Simulation summary

## sodium gadolinium molybdenum oxide Na$_5$GdMo$_4$O$_{16}$ (I4$_1$/a)
r2SCAN+U results
calculated E$_P$ at the smallest direct gap: 0.00 eV
calculated blueshift of the optical absorption onset from the electronic band gap: 0.12 eV
refractive-index anisotropy at 589 nm: 0.006
refractive index n (λ = 589 nm): 2.05